Calculated properties

r²SCAN+rVV10 gives a (021)-oriented orthorhombic TmTe$_5$ surface (Cmcm) a surface energy γ of 0.28 J/m2.
r²SCAN predicts that a (10-10)-oriented hexagonal TbMn$_6$Sn$_4$Ge$_2$ surface (P6/mmm) has a surface energy γ of 1.01 J/m2.